PET-OMAD-S (machine-learned potential) run on Cd₃SbBr₂Cl (space group Pm) finished: wavenumber of the lowest-lying optical phonon at the Brillouin zone centre (negative if imaginary) = 24.58 cm-1
r2SCAN run on ordered Sn₀.₅Si₀.₅O₂ (space group I4₁/a) finished: wavenumber of the lowest-lying optical phonon at the Brillouin zone centre (negative if imaginary) = 138.1 cm-1, average high-frequency dielectric constant = 4.006, directionally averaged long-wavelength refractive index = 2.002, double refraction (ne − no) = 0.010